Computed values

crystal	symmetry	system	theory	result
Sn2ZnCaLi4	R-3m	in the Li4CaCdSn2 lattice	GGA-PBE	mean NN distance 2.810 Å; ⟨d⟩ from the Zn site to its 8 NNs 2.837 Å
HfZrN2	P4/mmm	+2.4% biaxial strain in the (001) plane	LDA	average DOS within approximately ±0.2 eV of the Fermi level 0.320 states/eV per atom; mean Fermi velocity ⟨v_F⟩ 9.873 10⁵ m/s